UFeGa₅ (space group P4/mmm), +2% [110] uniaxial strain | PBEsol | mean transverse strain ε_trans -0.490 %
alpha-stannous oxide, +1.2% [110] uniaxial strain | r2SCAN+D3(BJ) | mean transverse strain ε_trans -0.216 %
3R-tungsten disulphide, +0.5% [11̄00] uniaxial strain | HSE06+D3 | mean transverse strain ε_trans -0.112 %
GdOCl (gadolinium oxychloride) (space group P4/nmm), +1.5% [001] uniaxial strain | PBEsol | mean transverse strain ε_trans -0.414 %
NiO (nickel monoxide) (space group R3̄m), -0.75% [11̄00] uniaxial strain | PBEsol | mean transverse strain ε_trans 0.285 %
Nb₇Ni (space group R3̄m), -1% [112̄0] uniaxial strain | r2SCAN | mean transverse strain ε_trans 0.369 %
MgInSnSb (space group P4mm), -0.75% uniaxial strain along [001] | r2SCAN | mean transverse strain ε_trans 0.248 %
ordered Zr₀.₅Ti₀.₅PdCuAl (space group P4̄m2), +1.5% [001] uniaxial strain | r2SCAN | mean transverse strain ε_trans -0.620 %